First-principles data

According to r²SCAN, CaLa<sub>2</sub>Zn<sub>8</sub> (#71) has a PDOS(E<sub>F</sub>) of calcium 3d orbitals per eV per atom of Ca of 0.66, a PDOS(E<sub>F</sub>) of lanthanum 5d orbitals per eV per atom of La of 1.20, a PDOS(E<sub>F</sub>) of lanthanum 4f orbitals per eV per atom of La of 0.13 and a PDOS(E<sub>F</sub>) of zinc 3d orbitals per eV per atom of Zn of 0.008.
According to r2SCAN+rVV10, TmSb (Fm-3m) has an avg. Bader charge (Tm) of 1.67 e and an avg. Bader charge (Sb) of -1.67 e.